Simulation summary

Cu3S2 (P63/mmc) was studied in r²SCAN, where its mean atomic volume equals 15.8 Å³/atom.
WI2F6 (Cmmm) was studied in optB86b-vdW, where its mean atomic volume equals 20.7 Å³/atom.